1. V_O–N complex near the a-SiO2/a-InGaZnO4 interface, z = 2.2 Å into amorphous InGaZnO4, with z = 0 at interface 1: r²SCAN (remark: one site in one model; the glass itself may hold the carrier; the passivant doesn't stay bonded at the defect; includes a wider rearrangement of the stack; an unsure charge correction; the same calculation in HSE06 missed its lab check) thermodynamic transition level ε(+5/+2) relative to the valence band maximum of amorphous InGaZnO4 0.78 eV